According to r2SCAN+rVV10, the band of the symmetric Mo-N stretch of N bonded to two C and two Mo (mixed with the torsion of CH3 bonded to N; motion of the slab's own bonds; one mode per cell) at the reacting site after the step SiMe3(NMe2) → SiMe3* + NMe2* on Mo(110) bearing 0.5 ML O at threefold hollow sites in a (2×1) arrangement (1.1 nm² cell) (remark: not checked against measurements; the product may have lower forms; less sure, as it couples to atoms that were held) has an IR intensity per cell from the dynamic dipole normal to the surface of 1.6 km/mol. According to GGA-PBEsol, the band of the O-H stretch of OH bonded to Ga and In (one mode per cell) at the reacting site before the step O-H* + O-AlMe2* → (O)2AlMe* + CH4 (earlier: AlMe3 monomer binds at O-H and loses Me as CH4) on amorphous InGaZnO4 with 6.9 OH per nm² (1.2 nm² cell) (remark: not checked against measurements; one small patch, and a learned potential made the glass; rough, from few k-points) has an IR intensity per cell summed over both in-plane directions of 23 km/mol.